{"compound": "Ga₂SiSe", "space_group": "I4̄2d, no. 122", "system": "self-trapped hole (STH)", "method": "DFT-r2SCAN", "remark": "no self-trapped carrier was found", "trapping energy E_trap [eV]": 0.00}
{"compound": "NaI₃O₈", "space_group": "P4̄, no. 81", "system": "self-trapped electron polaron", "method": "DFT-r2SCAN", "trapping energy E_trap [eV]": 1.51, "level position below the CBM [eV]": 3.51, "structural distortion energy ΔE_dist [eV]": 2.00}
{"compound": "Na₃NdSc₂Te₆", "space_group": "C2/m, no. 12", "system": "self-trapped hole (STH)", "method": "r2SCAN+rVV10", "remark": "no self-trapped carrier was found", "trapping energy E_trap [eV]": 0.00}
{"compound": "AgCuInGaTe₄", "space_group": "I4̄, no. 82", "system": "self-trapped electron polaron", "method": "r2SCAN+rVV10", "remark": "no self-trapped carrier was found", "trapping energy E_trap [eV]": 0.00}
{"compound": "AlSiO3", "space_group": "P-31m", "system": "self-trapped hole", "method": "DFT-r2SCAN", "trapping energy E_trap [eV]": 0.67, "height of the level above the top of the valence band [eV]": 2.28, "structural distortion energy ΔE_dist [eV]": 1.61, "migration barrier [eV]": 0.67}
{"compound": "CuNbS₃", "space_group": "Pnma, no. 62", "system": "self-trapped hole (STH)", "method": "DFT-r2SCAN", "remark": "no self-trapped carrier was found", "trapping energy E_trap [eV]": 0.00}
{"compound": "PrHo₃S₆", "space_group": "P2₁/m, no. 11", "system": "self-trapped hole (STH)", "method": "DFT-r2SCAN", "remark": "no self-trapped carrier was found", "trapping energy E_trap [eV]": 0.00}
{"compound": "La₄N₂Se₃", "space_group": "C2/c, no. 15", "system": "self-trapped electron polaron", "method": "r2SCAN+rVV10", "remark": "no self-trapped carrier was found", "trapping energy E_trap [eV]": 0.00}
{"compound": "MgZn2(AsO4)2", "space_group": "P21/c", "system": "self-trapped hole", "method": "DFT-r2SCAN", "trapping energy E_trap [eV]": 0.83, "height of the level above the top of the valence band [eV]": 2.43, "structural distortion energy ΔE_dist [eV]": 1.60}
{"compound": "ordered Mg₀.₅Hg₀.₅S", "space_group": "P3m1, no. 156", "system": "self-trapped hole (STH)", "method": "DFT-r2SCAN", "remark": "no self-trapped carrier was found", "trapping energy E_trap [eV]": 0.00}
{"compound": "ZnAl2O4 spinel", "space_group": "Fd-3m", "system": "self-trapped electron", "method": "DFT-r2SCAN", "remark": "no self-trapped carrier was found", "trapping energy E_trap [eV]": 0.00}
{"compound": "C₇H₁₀Al₃FNO₁₂P₃", "space_group": "P1̄, no. 2", "system": "self-trapped electron polaron", "method": "r2SCAN+rVV10", "trapping energy E_trap [eV]": 0.46, "level position below the CBM [eV]": 1.07, "structural distortion energy ΔE_dist [eV]": 0.61}
{"compound": "Hg3Se2Cl2", "space_group": "I213", "system": "self-trapped hole", "method": "r2SCAN+rVV10", "trapping energy E_trap [eV]": 0.24, "height of the level above the top of the valence band [eV]": 0.97, "structural distortion energy ΔE_dist [eV]": 0.73}
{"compound": "AlPS₄", "space_group": "P4̄2c, no. 112", "system": "self-trapped hole (STH)", "method": "r2SCAN+rVV10", "remark": "no self-trapped carrier was found", "trapping energy E_trap [eV]": 0.00}
{"compound": "SrTiO3", "space_group": "P4mm", "system": "self-trapped hole", "method": "DFT-r2SCAN", "remark": "By its imaginary polar vibration the perfect crystal would distort at 0 K, and these numbers are for the undistorted form", "trapping energy E_trap [eV]": 0.14, "height of the level above the top of the valence band [eV]": 0.80, "structural distortion energy ΔE_dist [eV]": 0.66}
{"compound": "AgSnO(AsO₄)", "space_group": "C2/c, no. 15", "system": "self-trapped hole (STH)", "method": "DFT-r2SCAN", "trapping energy E_trap [eV]": 0.68, "height of the level above the top of the valence band [eV]": 1.53, "structural distortion energy ΔE_dist [eV]": 0.85, "migration barrier [eV]": 0.27}